Simulation summary

* reaction Rh(EtCp)(cod)* → Rh(cyclo[CH2CH2CHCHCH2CHCHCH])(EtCp)* + H* on Rh(211) precovered with 7.3 CO per nm², 1.78 nm² cell, cod: 1,5-cyclooctadiene: rev-vdW-DF2 (remark: the saddle has no imaginary mode on a rigid slab) C-H distance in the transition state (breaking bond) 1.81 Å, net Bader charge on the adsorbate in the transition state 0.63 e, zero-point correction to the forward barrier -0.25 eV
* CH$_2$NH$_2$* → CHNH$_2$* + H* on Pt(111): rev-vdW-DF2 C-H distance in the transition state (breaking bond) 1.49 Å, magnitude of the transition state's imaginary frequency (rigid slab) 791 cm-1, net Bader charge on the adsorbate in the transition state 0.14 e, zero-point correction to the forward barrier -0.15 eV
* reaction Ru(EtCp)(dmpd)* → Ru(cyclo[C(CH2CH3)CCHCHCH])(dmpd)* + H* on Ru(10-15) precovered with 1.2 dmpd per nm², 1.69 nm² cell, dmpd: 2,4-dimethylpentadienyl: rev-vdW-DF2 C-H distance in the transition state (breaking bond) 1.52 Å, magnitude of the transition state's imaginary frequency (rigid slab) 691 cm-1, net Bader charge on the adsorbate in the transition state -0.71 e, zero-point correction to the forward barrier -0.16 eV
* Mo(N(CH$_3$)$_2$)4(ads) → Mo(CH$_3$NCH$_2$)(N(CH$_3$)$_2$)3(ads) + H(ads) on the Mo(321) surface precovered with 10.8 NH per nm², 1.67 nm² cell: rev-vdW-DF2 C-H distance in the transition state (breaking bond) 1.53 Å, magnitude of the transition state's imaginary frequency (rigid slab) 1011 cm-1, net Bader charge on the adsorbate in the transition state -0.29 e, zero-point correction to the forward barrier -0.14 eV
* CHC(O)CC(O)O* → CC(O)CC(O)O* + H* on Ir(100): rev-vdW-DF2 C-H distance in the transition state (breaking bond) 1.49 Å, magnitude of the transition state's imaginary frequency (rigid slab) 839 cm-1, net Bader charge on the adsorbate in the transition state -1.04 e, zero-point correction to the forward barrier -0.15 eV
* the reaction Ni(dmap)2* → Ni(CH3N(CH3)CH2C(CH3)O)(dmap)* + H* on Ni/Si-terminated NiSi(111) precovered with 1.3 dmap per nm², 1.54 nm² cell, dmap: 1-dimethylamino-2-propoxide: rev-vdW-DF2 (remark: the barrier may be far too high, as the path may not begin at the reactant's lowest pose) C-H distance in the transition state (breaking bond) 1.49 Å, magnitude of the transition state's imaginary frequency (rigid slab) 744 cm-1, net Bader charge on the adsorbate in the transition state -1.33 e, zero-point correction to the forward barrier -0.24 eV
* reaction Hf(N(CH3)2)3(Cp)* → Hf(cyclo[CCHCHCHCH])(N(CH3)2)3* + H* on Hf/N-terminated HfN(100): rev-vdW-DF2 C-H distance in the transition state (breaking bond) 1.55 Å, magnitude of the transition state's imaginary frequency (rigid slab) 1035 cm-1, net Bader charge on the adsorbate in the transition state -1.36 e, zero-point correction to the forward barrier -0.25 eV
* the reaction CH3* → CH2* + H* on Si-terminated PtSi(011) (axes b < a < c) precovered with 15.8 Si per nm², 1.58 nm² cell: rev-vdW-DF2 (remark: the barrier may be too high, as the path starts above the reactants' lowest state; the surface itself rearranges; the search may have missed a lower arrangement of the layer) C-H distance in the transition state (breaking bond) 1.85 Å, magnitude of the transition state's imaginary frequency (rigid slab) 593 cm-1, net Bader charge on the adsorbate in the transition state -1.26 e, zero-point correction to the forward barrier -0.19 eV
* dissociation of adsorbed CH$_2$CH into adsorbed CH$_2$C and H on the Si/Ti-terminated Ti$_5$Si$_3$(0001) surface: rev-vdW-DF2 (remark: the program warned about an electronic state) C-H distance in the transition state (breaking bond) 1.42 Å, magnitude of the transition state's imaginary frequency (rigid slab) 530 cm-1, net Bader charge on the adsorbate in the transition state -1.45 e, zero-point correction to the forward barrier -0.09 eV
* reaction Mo((CH3)3CN)2(N(CH3)2)2* → Mo((CH3)3CN)2(CH3NCH2)(N(CH3)2)* + H* on Mo/Si-terminated tetragonal MoSi2(110): rev-vdW-DF2 C-H distance in the transition state (breaking bond) 1.83 Å, magnitude of the transition state's imaginary frequency (rigid slab) 316 cm-1, net Bader charge on the adsorbate in the transition state -0.77 e, zero-point correction to the forward barrier -0.11 eV
* the reaction CHCHCC* → CCHCC* + H* on Al/Ru-terminated RuAl(110): rev-vdW-DF2 C-H distance in the transition state (breaking bond) 1.56 Å, magnitude of the transition state's imaginary frequency (rigid slab) 900 cm-1, net Bader charge on the adsorbate in the transition state -1.83 e, zero-point correction to the forward barrier -0.17 eV
* dissociation of CHCHCCHCH* into CHCHCCHC* and H* on the Si-terminated HfSi(210) surface (lattice parameters b < c < a): rev-vdW-DF2 C-H distance in the transition state (breaking bond) 1.68 Å, magnitude of the transition state's imaginary frequency (rigid slab) 787 cm-1, net Bader charge on the adsorbate in the transition state -2.91 e, zero-point correction to the forward barrier -0.15 eV
* cleavage of CH$_3$CHNCH$_3$* into CH$_3$CNCH$_3$* and H* on Al/Cu-terminated η2-CuAl(001) (setting with b shortest and a longest): rev-vdW-DF2 C-H distance in the transition state (breaking bond) 1.58 Å, magnitude of the transition state's imaginary frequency (rigid slab) 701 cm-1, net Bader charge on the adsorbate in the transition state -1.51 e, zero-point correction to the forward barrier -0.16 eV
* the reaction Ti(N(CH3)2)3(Cp)* → Ti(CH3NCH2)(N(CH3)2)2(Cp)* + H* on Si-terminated C54-TiSi2(111) precovered with 3.3 N(CH3)2 per nm², 1.82 nm² cell: rev-vdW-DF2 (remark: the surface itself rearranges) C-H distance in the transition state (breaking bond) 1.93 Å, magnitude of the transition state's imaginary frequency (rigid slab) 54 cm-1, net Bader charge on the adsorbate in the transition state -0.32 e, zero-point correction to the forward barrier -0.12 eV
* reaction Co(iPr-dad)2* → Co(CH3CH(CH3)NCHCNCH(CH3)CH3)(iPr-dad)* + H* on Co/Si-terminated CoSi(100) precovered with 2.6 CH3 per nm², 1.56 nm² cell, iPr-dad: 1,4-diisopropyl-1,4-diazabutadiene: rev-vdW-DF2 C-H distance in the transition state (breaking bond) 1.70 Å, magnitude of the transition state's imaginary frequency (rigid slab) 612 cm-1, net Bader charge on the adsorbate in the transition state -0.18 e, zero-point correction to the forward barrier -0.13 eV
* H atom transfer from adsorbed CH$_3$CH$_2$CH$_2$ to the Si-terminated Mo$_5$Si$_3$(110) surface, leaving CH$_3$CH$_2$CH*: rev-vdW-DF2 (remark: the barrier may be too low, as DFT didn't follow the whole path) C-H distance in the transition state (breaking bond) 1.91 Å, magnitude of the transition state's imaginary frequency (rigid slab) 688 cm-1, net Bader charge on the adsorbate in the transition state -0.68 e, zero-point correction to the forward barrier -0.14 eV